Calculated properties

initially bare Au(100), after adsorbing 5.9 F per nm², 1.34 nm² cell | r²SCAN+rVV10 | mean QTAIM (Bader) atomic charge of added F bonded to 2 Au: -0.61 e | mean F-Au bond length for added F bonded to 2 Au: 2.163 Å
α-MoO3(010) following HCl adsorption on the bare surface to θ = 3.1 nm⁻², 1.29 nm² surface cell | r²SCAN+rVV10 (remark: a rebuilt layer, which a real surface needn't reach; the slab may be too thin) | mean QTAIM (Bader) atomic charge of added Cl bonded to 1 Mo: -0.46 e | mean Cl-Mo bond length for added Cl bonded to 1 Mo: 2.373 Å
α-Al2O3(1-102) following HBr adsorption on the bare surface to θ = 4.1 nm⁻², 1.22 nm² surface cell | r²SCAN+rVV10 | mean QTAIM (Bader) atomic charge of added Br bonded to 1 Al: -0.76 e | mean Br-Al bond length for added Br bonded to 1 Al: 2.382 Å
GaN(0001), with NH2 on three in four of the top Ga atoms and NH3 on the rest, after adsorbing 5.7 HCl per nm², 1.05 nm² cell | r²SCAN+rVV10 (remark: a rebuilt layer, which a real surface needn't reach; the polar slab has an unscreened field) | mean Bader charge (added Cl held by hydrogen bonds alone): -0.79 e
restructured clean β-Si3N4(0001) after a surface uptake of 9.3 HF nm⁻², 1.50 nm² surface cell | r²SCAN+rVV10 (remark: a rebuilt layer, which a real surface needn't reach) | mean QTAIM (Bader) atomic charge of added H bonded to 1 N: 0.43 e | mean H-N bond length for added H bonded to 1 N: 1.014 Å
initially unpassivated tantalum (110) surface with oxygen adsorbed to an areal density of 3.3 atoms/nm², 0.92 nm² surface cell | r²SCAN+rVV10 | mean QTAIM (Bader) atomic charge of added O bonded to 3 Ta: -1.28 e | mean O-Ta bond length for added O bonded to 3 Ta: 2.037 Å